Simulation summary

## solution-phase oxidation by ClO⁻ of the Si–Si linkage in SiF3–SiH3 (a cluster mimicking silicon, with water as solvent), with 3 extra water molecules treated explicitly, 1 mol L⁻¹ etchant, oxidation via a multistep mechanism
ωB97M-V/SMD//B3LYP-D4 results
remark: this method missed its lab check; no saddle was found, so a constrained structure stands in for it
ΔE_elec of TS1 (Si–O formation, H transfer) vs. separated reactants: -30.1 kJ/mol

## hafnium zirconium oxide (HfZrO4) (Pc), point defect Rh(Hf), total spin moment of 1 μB in the -4 charge state and 0 μB in the -5 charge state, with a metastable structure in the -4 charge state
r²SCAN results
remark: it has rearranged away from the named sites; one charge is never the lowest (negative U); the host also self-traps holes; such values missed their lab check
0 K emission peak width (FWHM) for capture of a VBM hole by the -5 charge state: 0.47 eV

## gas-phase oxidative addition NbHCp2 + H2 → NbH3Cp2
ωB97M-V//ωB97X-D3(BJ) results
remark: this method missed its lab check on transition metals' reaction enthalpies
ΔH_r(T = 298 K): -83.1 kJ/mol
molar Gibbs energy change on reaction at 100 °C and a pressure of 1 bar: -29.3 kJ/mol
molar Gibbs energy change on reaction at 200 °C and a pressure of 1 bar: -14.7 kJ/mol
molar Gibbs energy change on reaction at 300 °C and a pressure of 1 bar: 0.2 kJ/mol
molar Gibbs energy change on reaction at 400 °C and a pressure of 1 bar: 15.1 kJ/mol

## amorphous In-Ga-O with In:Ga = 1:1, Ga atom (bonded to 4 O; 3.89 Å from the defect) at interstitial H (charge -1; as H on metal; nearest metals In at 1.8 Å, In at 2.1 Å, In at 3.1 Å, Ga at 3.3 Å and Ga at 3.3 Å)
r²SCAN results
remark: not checked against measurements; a learned potential made the glass; usually not the lowest form at this charge; includes a lasting rearrangement of the glass; without the cell's charged background, about 0.2 eV higher per unit of positive charge; with the core hole its sign may differ
Ga 1s BE shift (initial state only) vs. mean Ga BE of the defect-free film: 0.13 eV
Ga 1s binding energy shift without final-state effects, relative to the same atom in the absence of the defect: 0.04 eV

## β-Si3N4(0001) with 6.0 NH2 and 6.0 NH per nm², band of the wag of NH2 bonded to Hf and Si (mixed with the twist of NH2 bonded to Hf and Si; the highest in wavenumber of 3 such; one mode per cell) at the reacting site before the step N-H* + N-HfCl3* → (N)2HfCl2* + HCl (earlier: HfCl4 binds at N-H and loses Cl as HCl), 1.5 nm² cell
r²SCAN+rVV10 results
remark: such values missed their lab check in r2SCAN+rVV10
ν̃_harm: 949 cm^-1

## (101) face of α-cristobalite (SiO2) bearing 4.9 single silanols (≡Si–OH) per square nanometre, reaction O-In(acac)2* + H2O → O-In(OH)(acac)* + Hacac (co-reactant's ligand exchange; following O-H* + In(acac)3 → O-In(acac)2* + Hacac; the grafted In is bonded to one O and one OH of the surface), lateral cell size 1.63 nm²
r²SCAN+rVV10 results
length of the newly formed In–O bond in the product: 2.02 angstrom
length of the newly formed H–O bond in the product: 0.97 angstrom

## amorphous In-Zn-O with In:Zn = 1:5, O atom (bonded to 4 Zn; 3.18 Å from the defect) at an O vacancy holding two H (charge +2; as one H on metal and a hydroxyl; the missing O was bonded to 2 In and 2 Zn; nearest metals Zn at 1.9 Å, Zn at 1.9 Å, In at 2.6 Å, In at 2.9 Å and Zn at 3.3 Å)
HSE06 on r²SCAN geometries results
remark: such values missed their lab check; a learned potential made the glass
¹⁷O quadrupolar coupling constant C_Q: -1.79 MHz

## amorphous Ga-Zn-O with Ga:Zn = 5:1, Zn atom (bonded to 3 O; 3.44 Å from the defect) at an O vacancy holding two H (charge 0; as two H on metals; the missing O was bonded to 3 Ga; nearest metals Ga at 1.7 Å, Ga at 1.9 Å, Ga at 2.3 Å, Ga at 3.3 Å and Ga at 3.4 Å)
r²SCAN results
remark: not checked against measurements; a learned potential made the glass; with the core hole its sign may differ
Zn 1s BE shift (initial state only) vs. mean Zn BE of the defect-free film: 0.28 eV
Zn 1s binding energy shift without final-state effects, relative to the same atom in the absence of the defect: 0.08 eV